Q: What does r2SCAN on HSE06 geometries give for V_Ti in tetragonal STO (charge -1, spin 1/2, about C1 symmetry, nucleus: O with 1 O at 1.32 Å, 1 Ti at 2.39 Å and 4 Sr at 2.74 to 2.84 Å, 1.32 Å from the atom with the most spin) (remark: this charge is never the stable one; the state is in doubt; some of the distortion may be the host's own)?
A: The ∫(ρ↑ − ρ↓) dV over the atom's Voronoi cell is 0.423 electrons.

Task: estimate the r2SCAN+rVV10//rev-vdW-DF2 result for Ti(CH3)2Cp adsorbed on Si/Ti-terminated C54-TiSi2(131) (axes a < b < c) (remark: the same calculation in rev-vdW-DF2 missed its lab check).
Answer: E_form (ref. Ti(s), CH4(g), H2(g)) 3.99 eV

Task: estimate the r2SCAN result for a Ga atom (bonded to 4 O; 3.26 Å from the defect) at interstitial H (charge +1; as a hydroxyl; nearest metals In at 2.6 Å, In at 2.7 Å, In at 2.7 Å, In at 3.0 Å and Ga at 3.0 Å) in In-Ga-O in the amorphous phase (In:Ga at. ratio 1:1) (remark: such values missed their lab check; a learned potential made the glass; includes a lasting rearrangement of the glass).
Answer: C_Q(⁷¹Ga) 12.1 MHz and asymmetry η_Q of the quadrupole coupling tensor 0.45

Q: What does ωB97M-V//ωB97X-D3(BJ) give for gaseous Ru(acac)(CO)2⁻ (anion of: (acetylacetonato)dicarbonylruthenium)?
A: The 2S+1 (ground state) is 1.

Q: What does PBE0-D3(BJ)/SMD//B3LYP-D4 with 12 explicit outer waters give for the aqueous equilibrium [Fe(H2O)6]²⁺ + C3H3N2⁻ ⇌ [Fe(C3H4N2)(OH)(H2O)4]⁺ + H2O (ligand, in any protonation state: imidazole) (remark: the same calculation in ωB97M-V/SMD missed its lab check; the method's mean absolute error on like measurements is 2.2 log units)?
A: The log stability constant (log₁₀ K) at 25 °C is 10.9.

Q: What does PBEsol give for Ni_i in boron nitride (No. 216) (neutral charge state)?
A: The separation between nickel and its 4th closest neighboring boron atom is 1.96 Å.

Q: What does PBEsol give for lutetium-doped tetragonal ZrO2 (space group P42/nmc) with Lu on 12.5% of its cation sites and compensating vacancies on 3.12% of its O sites (σ = 0, single SQS configuration, Zr28Lu4O62) (remark: the same calculation in r2SCAN+rVV10 missed its lab check)?
A: The one third of the trace of the static dielectric tensor at fixed strain is 36.4, the smallest eigenvalue of the static ε_r tensor at zero strain change is 26.1, the intermediate principal component of the static permittivity tensor (clamped) is 41.0 and the largest principal static ε_r at constant strain is 42.1.

Q: What does r2SCAN+rVV10 give for a substrate-free MoS2 monolayer with sulfur vacancies on 1/16 of its top-face S sites and adsorbed WF6 (non-dissociative adsorption, θ = 0.72 nm⁻²)?
A: The closest-contact distance between adsorbate W and surface S atoms not bonded to each other is 4.25 Å and the largest change in d(W–F) from the free to the adsorbed molecule is 0.006 Å.

Q: What does r2SCAN on r2SCAN+rVV10 geometries give for one triplet O2 molecule in amorphous SiO2 of low density (at one cell's bottleneck, in a ring of 9 Si and 9 O atoms, centred 2.63 Å from the nearest atom of the undisturbed glass, closest contact O to O 2.74 Å) (remark: not checked against measurements; the glass is a bond-switching model; the search can miss sites where the gas takes an electron or reacts)?
A: The permeation activation energy E_P (maximum along the most favorable pathway through the glass, measured from the free gas) is 0.05 eV and the diffusion barrier (highest point on the lowest-barrier path through the glass, relative to the lowest-energy site) is 0.14 eV.

Q: What does LAK on r2SCAN geometries give for an O atom (bonded to 1 Ga and 3 Zn at 1.85 to 2.05 Å) in a-InGaZnO4 obtained at a quenching rate of 3 K ps⁻¹ (melt-quench model no. 1, without defects) (remark: such values missed their lab check; a learned potential made the glass)?
A: The electric quadrupole coupling constant C_Q of the O-17 nucleus is 2.12 MHz.

Task: estimate the optB88-vdW//rev-vdW-DF2 result for CO adsorbed on the Ir(111) surface precovered with 4.8 × 10^14 CH3C/cm² (1.03 nm² of surface per periodic cell) (remark: the same calculation in rev-vdW-DF2 missed its lab check on clean surfaces).
Answer: surface binding energy of the adsorbate, E_b (negative if bound) -2.00 eV and weakening of adsorption relative to the clean surface (positive if weaker) 0.13 eV

Q: What does HSE06 give for N-doped tetragonal (P42/nmc) Hf0.5Zr0.5O2 with N on 3.12% of anion sites and charge-compensating O vacancies on 1.56% of O sites (σ = 0, single SQS configuration, Hf16Zr16O61N2) (remark: not checked against measurements)?
A: The theoretical E_g (counting any defect levels) is 5.2 eV.